Task: estimate the DFT (r2SCAN) result for cubic Eu1 F6 In1 (Fm-3m).
Answer: magnetisation 0.44 T

Task: estimate the DFT (r2SCAN) result for hexagonal Cs1 Gd2 O4 Rb1 (P-6m2).
Answer: net magnetic moment 0.00 μB per atom

Q: What does DFT (r2SCAN) give for tetragonal Pt1 Ti2 Zn1 (I4/mmm)?
A: The formation energy is -0.61 eV per atom.

Task: estimate the DFT (r2SCAN) result for rhombohedral P1 Sc2 Te1 (R-3m).
Answer: plasma frequency 3.71 eV, rms Fermi velocity 5.04 ×10⁵ m/s, resistivity times mean free path 18.5 ×10⁻¹⁶ Ω m², lowest plasma frequency 2.16 eV, highest plasma frequency 4.28 eV and resistivity times mean free path along best axis 14.0 ×10⁻¹⁶ Ω m²